{"formula": "a-GeSe2", "case": "one HCl molecule, closest guest–host pair H···Se at 2.20 Å, in one cell's bottleneck centred 1.69 Å from the nearest atom of the glass without the guest", "xc": "r2SCAN on r2SCAN+rVV10 geometries", "remark": "not checked against measurements; a learned potential made the glass; the gas only turns or shifts at the saddle; the barrier is only a lower bound for its path; a lower path may be missing; the top is approximate, as no saddle converged", "barrier to permeation (highest point of the easiest path through the glass, relative to the free gas) [eV]": 1.01}
{"formula": "TiAlN2", "sg": "I41/amd", "case": "Br trapped at a vacancy of N", "xc": "PBEsol on rescaled r2SCAN geometries", "remark": "not checked against measurements; the small cell strains the interstitial, raising its energy", "log10 of the vacancies per host atom needed to trap half of the Br (100 °C)": -79.1, "log10 of the vacancies per host atom needed to trap half of the Br (400 °C)": -43.7, "log10 of the vacancies per host atom needed to trap half of the Br (800 °C)": -27.3}
{"formula": "an extra Be atom in amorphous Ti47N33O20", "case": "relaxed from the largest voids, mean over sites", "xc": "r2SCAN", "remark": "not checked against measurements; a learned potential made the glass; the glass settled further at some sites", "solution energy (against bulk Be) [eV]": -0.19}
{"formula": "diamond-cubic Ge", "sg": "Fd-3m", "case": "Al on Ge's site next to N on Ge's site, at the measured lattice, charge -1, spin 1/2, about Cs symmetry, nucleus: Ge with 4 Ge at 2.45 Å, 6.2 Å from the atom with the most spin, mean of 2 alike", "xc": "PBEsol on HSE06 geometries", "remark": "this charge is never the stable one", "net spin on the atom (in its Voronoi cell) [electrons]": 0.019}
{"formula": "hafnium zirconate", "sg": "Pc", "case": "nearest-neighbor La_Hf–Y_Hf pair, polar orthorhombic phase, Hf and Zr in alternate (001) planes, charge 0, atom: Zr with 7 O at 2.04 to 2.51 Å, 3.7 Å from the defect", "xc": "HSE06 ΔSCF on r2SCAN geometries", "remark": "such values missed their lab check, which had only other elements", "core-level Zr 3d binding-energy shift (relative to the perfect crystal) [eV]": 0.33}
{"formula": "a-In–Ga–Zn–O with cation ratio In:Ga:Zn = 2:1:2", "case": "O vacancy holding one H (charge -1; with two electrons trapped on metals)", "xc": "r2SCAN", "remark": "not checked against measurements; a learned potential made the glass; without the cell's charged background, about 0.2 eV higher per unit of positive charge; with the core hole its sign may differ; most sites may ionize in a larger cell; some sites aren't minima in HSE06; some sites include a lasting rearrangement of the glass; most sites are probably less stable than at charge +1", "initial-state O 1s binding-energy shift (averaged over the O within 4 Å of the defect, relative to the same atoms without it, mean over 25 sites) [eV]": -0.04, "initial-state O 1s binding-energy shift (averaged over the O within 4 Å of the defect, relative to the same atoms without it, lowest of 25 sites) [eV]": -0.23, "initial-state O 1s binding-energy shift (averaged over the O within 4 Å of the defect, relative to the same atoms without it, highest of 25 sites) [eV]": 0.18}
{"formula": "SiH3 adsorbed on Cl-precovered Mo(321) with 7.2 Cl atoms per nm²", "case": "slab cell with a surface area of 1.11 nm²", "xc": "optB88-vdW//rev-vdW-DF2", "remark": "the same calculation in rev-vdW-DF2 missed its lab check on clean surfaces", "formation energy (against SiH4(g) and H2(g)) [eV]": -1.55, "change in adsorption energy from the clean surface (positive if weaker) [eV]": 0.69}
{"formula": "clean Cu(100)", "case": "N atom (bonded to 2 H, and to 2 Cu of the surface) of intact adsorbed NH2, coverage 0.99 × 10¹⁴ cm⁻²", "xc": "PBEsol ΔSCF on r2SCAN+rVV10 geometries", "core-level N 1s binding energy (from the Fermi level, calibrated to one measured line) [eV]": 397.67}